[HSE06] IrCu [C2/m, monoclinic], (100) slab, 10.7-Å-thick slab: work function = 4.95 eV
[vdW-DF-C09] HfTi3C2N2 [P4mm, tetragonal], (110) slab, 6.5-Å-thick slab: work function = 3.31 eV
[r2SCAN+SOC] titanium diselenide [Fd-3m, cubic], (001) slab, 7.5-Å-thick slab: work function = 5.54 eV
[PBEsol] ZrNi5B2 [Immm, orthorhombic], (010) slab, 15.2-Å-thick slab: work function = 4.22 eV